Computed values

monoclinic Al$_{2}$Te$_{5}$ (C2/m, no. 12) by optB86b-vdW => ρ 5.12 g/cm3, energy relative to competing phases -12 meV/atom
cubic Ra$_{2}$LaAsO$_{6}$ (Fm-3m, no. 225), elements: As and La by PBEsol => minimum As/La site-exchange energy 3.82 eV